Simulation summary

crystal & space group & theory & remark & formation enthalpy [eV atom⁻¹] \\
\hline
monoclinic Zn$_2$SnSe$_2$S$_2$ & C2, No. 5 & SG4 & - & -0.51 \\
rhombohedral Na$_2$H$_6$GeO$_6$ & R$\bar{3}$, No. 148 & SevenNet-l3i5 (machine-learned potential) & doubtful: it relaxed to a cell whose proportions differ from the given one's by over 8% & -1.31 \\
rhombohedral CdIn$_2$HfO$_6$ & R3, No. 146 & rMS-RPBEl & - & -1.85 \\
orthorhombic CsLaLuF$_7$ & Amm2, No. 38 & TPSS & doubtful: it includes the strain energy of another functional's geometry & -3.85 \\